Simulation summary

Sb2Se3 (R-3c); r²SCAN + spin-orbit coupling (remark: The undoped crystal's own electrons and holes change the coefficient by 10 μV/K or more up to 10¹⁸ per cm³ at 300 K, up to 10¹⁹ at 600 K and up to 10²⁰ at 900 K, and the second set's often at heavier doping and lower temperature too. Those values, of which some even have their sign reversed, hang on the gap, and on giving electrons and holes the same relaxation time. r2SCAN usually makes a gap too narrow. HSE06 gives these bands a gap of 0.30 eV); number density of carriers of each sign without doping at 300 K: 1.5e+18 per cm³; number density of carriers of each sign without doping at 600 K: 1.2e+19 per cm³; number density of carriers of each sign without doping at 900 K: 3.3e+19 per cm³